Q: What does SG4 give for the (100) surface of Cu2CdGeS4 (space group I-42m) (10.9 Å film)?
A: The electron affinity is 4.88 eV.

Task: estimate the r²SCAN result for orthorhombic KCaClBr₂(100) surface (space group Cmcm) (film thickness 8.4 Å).
Answer: electron affinity 1.94 eV